Computed values

compound, symmetry, functional, remark, ΔHf [eV/atom]
PtZn₇Ag, "Fmm2, No. 42", HSE06 hybrid DFT, -, -0.19
Bi₅As₄Se, "Immm, No. 71", DFT (PBEsol), -, -0.05
LuScNi2Ga4, Amm2, r2SCAN meta-GGA, -, -0.69
Ca₂ScCu₄Ge₃, "P4̄m2, No. 115", r2SCAN meta-GGA, -, -0.42
C₂As₂Te₃, "Pnma, No. 62", DFT-LDA, doubtful: it includes the strain energy of another functional's geometry, 1.22
FeAg₃, "Pm3̄m, No. 221", RPA@PBEsol, not the ground state; doubtful: it includes the strain energy of another functional's geometry, 0.27
NbPt₂Se₃Te₃, "P3m1, No. 156", r2SCAN+D3(BJ), -, -0.49
Co₂Cu₃Pt₃, "Pm, No. 6", r2SCAN meta-GGA, -, -0.07